Simulation summary

Compound & System & Functional & Remark & Frozen-atom removal energy (to take neutral HfF5 far away with every atom frozen) [eV] \\
\hline
m-HfO2(-111) fluorinated to 18.3 F atoms/nm² & recoil ejection of HfF5 from the surface, outward-normal kick to the whole HfF5 group incl. shared ligands, 3 Hf-O and 7 F-Hf bonds to the surface, Hf 1.78 Å below the highest atom, 1.31 nm² cell, 0 K & RPBE on r2SCAN geometries & not checked against measurements & 14.98 \\